Calculated properties

Within r²SCAN, diffusion of the pair of substitutional Mg and a vacancy on Si sites along the (114)[1-10] symmetric tilt grain boundary in C11b MoSi2 (remark: not checked against measurements; may be too low, as the bulk's cell is small) is found to have a ΔE_seg (reference: same defect in bulk MoSi2, negative = segregation favored) of -4.22 eV.